According to evGW0, Mg<sub>2</sub>HgZnS<sub>4</sub> (No. 121) has a theoretical bandgap of 3.48 eV.

According to HSE06+D3, CuGa<sub>2</sub>AsTe<sub>2</sub> (No. 119) has a magnetic moment per atom of 0.00 μB/atom.